Calculated properties

CSi3 in Pm, no. 6 by DFT (LDA) → D(E) averaged from about 0.4 eV below to about 0.4 eV above E_F 0.183 states/eV per atom
inverse perovskite InSc3N, Pb-on-In substitution, 25% Pb substitution by DFT-PBE → D(E) averaged from about 0.4 eV below to about 0.4 eV above E_F 0.514 states/eV per atom
HfTiGe2Si2 in F222, no. 22 by DFT-PBEsol → D(E) averaged from about 0.4 eV below to about 0.4 eV above E_F 0.341 states/eV per atom
Sn2Zn3Pt3 in Pmm2, no. 25, Al-on-Zn substitution (site 1 of 2), 8.33% Al substitution by DFT-PBEsol → D(E) averaged from about 0.4 eV below to about 0.4 eV above E_F 0.300 states/eV per atom
WTaS2Se2 in P3m1, no. 156, neutral antisite Se on the W sublattice, 24 atoms per supercell by PBE+D3(BJ) → D(E) averaged from about 0.4 eV below to about 0.4 eV above E_F 0.491 states/eV per atom
Ag5Au3 in P-6m2, no. 187, neutral Ag vacancy defect (site 2 of 3), 24 atoms per supercell by DFT-PBE → D(E) averaged from about 0.4 eV below to about 0.4 eV above E_F 0.291 states/eV per atom
CuC2N2S2, Fe substituting for Cu in a sheet, 1 in 5 by RPBE (remark: not the ground state) → D(E) averaged from about 0.4 eV below to about 0.4 eV above E_F 0.320 states/eV per atom, spin polarisation near the Fermi level -27.97 %, total spin magnetic moment of the cell 1.958 μB, largest on-site spin moment 0.874 μB
Ba2CuHgS4 in P4/mmm by DFT-PBE (remark: doubtful) → D(E) averaged from about 0.4 eV below to about 0.4 eV above E_F 0.117 states/eV per atom
NbC in I4/mmm, no. 139, neutral C vacancy defect, biaxially strained by +1.6% in the (001) plane, cell of 32 atoms by DFT-PBE → D(E) averaged from about 0.4 eV below to about 0.4 eV above E_F 0.377 states/eV per atom
FeB-type LaSi, In-on-Si substitution, 25% In substitution by DFT (LDA) → D(E) averaged from about 0.4 eV below to about 0.4 eV above E_F 0.864 states/eV per atom
TiSrTe3 in P63/mmc, no. 194 by DFT-r2SCAN → D(E) averaged from about 0.4 eV below to about 0.4 eV above E_F 0.413 states/eV per atom
MoTaS2Se2 in P3m1 by DFT-PBE → D(E) averaged from about 0.4 eV below to about 0.4 eV above E_F 0.351 states/eV per atom
Ge2Si2C in Cm by DFT-PBE → D(E) averaged from about 0.4 eV below to about 0.4 eV above E_F 0.152 states/eV per atom
Nb3Sb in P42/mmc, no. 131, biaxially strained by -2.4% in the (001) plane by DFT-PBEsol → D(E) averaged from about 0.4 eV below to about 0.4 eV above E_F 0.549 states/eV per atom
C15 NbCr2 in Fd-3m, Mo substituting for Cr, 1 in 16 by DFT-r2SCAN (remark: doubtful) → D(E) averaged from about 0.4 eV below to about 0.4 eV above E_F 0.933 states/eV per atom
ZrHf4N5 in I4/mmm, no. 139, O-on-N substitution (next to 2 Hf and 4 Zr), 20% O substitution by WC → D(E) averaged from about 0.4 eV below to about 0.4 eV above E_F 0.328 states/eV per atom
LiCaSn in P-6m2, Zn substituting for Li (3-fold site), 1 in 12 by DFT-r2SCAN (remark: doubtful) → D(E) averaged from about 0.4 eV below to about 0.4 eV above E_F 0.302 states/eV per atom
NbH in I4/mmm, no. 139 by DFT-PBEsol → D(E) averaged from about 0.4 eV below to about 0.4 eV above E_F 0.505 states/eV per atom
TaWSi4 in Cmmm, neutral Si vacancy (next to 5 Si, 3 Ta and 2 W), 36-atom cell by r2SCAN+SOC → D(E) averaged from about 0.4 eV below to about 0.4 eV above E_F 0.312 states/eV per atom
Co4FeMn3P4 in Pm, no. 6 by DFT-PBEsol → D(E) averaged from about 0.4 eV below to about 0.4 eV above E_F 0.601 states/eV per atom, spin polarisation near the Fermi level -29.31 %, largest on-site spin moment 2.558 μB, mixing energy relative to MnCoP and FeCoP in the Pnma structure 3.014 meV per atom
AgYMg in P31m, no. 157, Au-on-Ag substitution (9-fold site), 1/9 substitution by rSCAN → D(E) averaged from about 0.4 eV below to about 0.4 eV above E_F 0.792 states/eV per atom
Nb2Zr3HfN6 in P-6m2, no. 187 by r2SCAN+D3(BJ)-ATM → D(E) averaged from about 0.4 eV below to about 0.4 eV above E_F 0.341 states/eV per atom
Al5Cu in P-3m1, no. 164 by DFT-PBEsol → D(E) averaged from about 0.4 eV below to about 0.4 eV above E_F 0.374 states/eV per atom
GaHf2Sb3 in P-4m2, no. 115, Zn-on-Ga substitution, 1/4 substitution by DFT-PBE → D(E) averaged from about 0.4 eV below to about 0.4 eV above E_F 0.387 states/eV per atom